Simulation summary

1. clean (110) surface of GaAs, reaction Te(C2H5)2(g) → TeC2H5* + C2H5* (dissociative adsorption; TeC2H5 goes to the Ga atom and C2H5 to the As atom) at two bonded surface atoms (bare Ga and bare As), periodic surface cell, 1.35 nm²: r²SCAN+rVV10 d(Te–Ga) at the TS (bond formed) 2.73 Å, d(C–As) at the TS (bond formed) 2.66 Å, transition-state interatomic distance of the Te–C bond broken in the reaction 2.98 Å, lower bound on the imaginary mode frequency at the first-order saddle point 272 cm-1